Computed values

* PtSi growth on Si-terminated PtSi(011) (unit cell with b < a < c) by thermal ALD with Pt(PF3)4 dosed first and SiH3N(CH3)2 second, doses: 10 Pa for 2 s then 100 Pa for 10 s, with 5 s purges: a mean-field microkinetic model on r2SCAN+rVV10//rev-vdW-DF2 (worse than guessing on published processes) (remark: this model missed its lab check; growth from the precursor alone may be false; saturation is unsure, as dense layers rebuild the surface; no growth of PtSi, with solid Si3N4 favoured; that may be false, as this functional puts deposition too far uphill) net Pt loading per cycle at T = 100 °C 0.00 atoms/nm², net Si loading per cycle at T = 100 °C 0.00 atoms/nm²